compound, space group, system, method, remark, result
monoclinic GeSi2N4, "Pm, monoclinic", "neutral Vac(N) defect (site 2 of 8), supercell of 28 atoms", PBEsol, -, calculated widest band gap in the vicinity of the Fermi level 1.315 eV; calculated E_LUMO − E_HOMO 0.043 eV
orthorhombic indium vanadate, -, -, PBEsol, doubtful: it includes the strain energy of another functional's geometry, E_form -2.05 eV per atom